DFT (PBEsol) predicts that CsNaS2 (space group Imm2, #44) (remark: doubtful: two programs disagree under PBEsol) has a hole mass (harmonic mean over directions) of 1.997 m_e.

r2SCAN+SOC predicts that Hg2Zn3SSe4 (space group R3m, #160) (remark: doubtful: the gap is so narrow that the bands may be inverted) has a hole mass (harmonic mean over directions) of 0.134 m_e.

AM05 predicts that Ca2Zn3Se5 (space group R3m, #160) has a hole mass (harmonic mean over directions) of 0.410 m_e.

SCAN+rVV10 predicts that KNaCdS2 (space group I-4m2, #119) has a hole mass (harmonic mean over directions) of 0.765 m_e.

DFT-LDA gives Ca2HgZnSe4 (space group R3m, #160) a hole mass (harmonic mean over directions) of 0.265 m_e.

r2SCAN meta-GGA gives Rb4RhO4 (space group C2/m) (remark: doubtful) a hole mass (harmonic mean over directions) of 5.804 m_e.

HSE06 hybrid DFT predicts that ZnBiS2Cl (space group C2/m) (remark: doubtful) has a hole mass (harmonic mean over directions) of 0.645 m_e.

r2SCAN meta-GGA gives Sr5Te2S2Se (space group C2/m, #12) a hole mass (harmonic mean over directions) of 0.483 m_e, a shear modulus (Hill average) of 27.67 GPa, a Young's modulus (Hill average) of 68.05 GPa, a highest zone-centre vibration of the computed cell of 200.8 cm⁻¹, an energy of mixing from Sr5S4Se and Sr5Te4Se in the C2/m structure of 33.47 meV/atom and a Poisson's ratio (Hill average) of 0.230.

r2SCAN meta-GGA predicts that ZnGeTeO6 (space group P312, #149) has a hole mass (harmonic mean over directions) of 3.320 m_e.

r2SCAN meta-GGA predicts that LiBa4AgC2O10 (space group I-42m) (remark: doubtful) has a hole mass (harmonic mean over directions) of 1.984 m_e.

r2SCAN+D3(BJ)-ATM gives RbAgBr2 (space group P4/nmm, #129) a hole mass (harmonic mean over directions) of 1.028 m_e.

r2SCAN meta-GGA gives Cs2SnHgBr6 (space group R-3) a hole mass (harmonic mean over directions) of 0.446 m_e.

r2SCAN meta-GGA gives K3AlGa2Sb3H3 (space group Cm, #8) (remark: doubtful) a hole mass (harmonic mean over directions) of 0.201 m_e.

r2SCAN meta-GGA predicts that Ba2AuO2I (space group R-3m, #166) (remark: doubtful) has a hole mass (harmonic mean over directions) of 4.596 m_e.

DFT (PBEsol) gives Mg2STe (space group P3m1) (remark: doubtful) a hole mass (harmonic mean over directions) of 0.460 m_e.

r2SCAN+rVV10 gives Cd3ZnSe2Te2 (space group Amm2) a hole mass (harmonic mean over directions) of 0.214 m_e.

r2SCAN+D3(BJ) predicts that CaAg2SiSe2S2 (space group C2) has a hole mass (harmonic mean over directions) of 0.363 m_e and an energy of mixing from CaAg2SiSe4 and CaAg2SiS4 in the I222 structure of 5.337 meV/atom.

DFT (PBEsol) predicts that Na2Li4PSb (space group Pmm2, #25) has a hole mass (harmonic mean over directions) of 0.363 m_e, a shear modulus (Hill average) of 14.36 GPa, a Young's modulus (Hill average) of 35.38 GPa, a Poisson's ratio (Hill average) of 0.232 and a longitudinal speed of sound in a polycrystal of 4.190 km/s.

r2SCAN meta-GGA predicts that Na3LiTe2 (space group P-4m2, #115) has a hole mass (harmonic mean over directions) of 0.699 m_e.

r2SCAN meta-GGA gives Cs2NaTaTe4 (space group I-42m) a hole mass (harmonic mean over directions) of 0.919 m_e and a highest zone-centre vibration of the computed cell of 214.4 cm⁻¹.

r2SCAN meta-GGA gives K2AuCuS2 (space group C2/m) (remark: doubtful) a hole mass (harmonic mean over directions) of 0.436 m_e.

HLE17 predicts that KGaSnSeS3 (space group P1, #1) (remark: doubtful) has a hole mass (harmonic mean over directions) of 1.726 m_e.

LDA (VWN) predicts that KICl2 (space group R-3m, #166) has a hole mass (harmonic mean over directions) of 1.410 m_e.

r2SCAN meta-GGA predicts that Cu2SOH2 (space group Pmn2_1, #31) (remark: doubtful) has a hole mass (harmonic mean over directions) of 1.051 m_e.